DFT results

Pb4CdTeSe4 (I4/m) / PBEsol (remark: doubtful: the cell and its end members may not have kept one structure) / formation energy referenced to the I4/m phases of Pb₄CdTe₅ and Pb₄CdSe₅ 10.10 meV atom⁻¹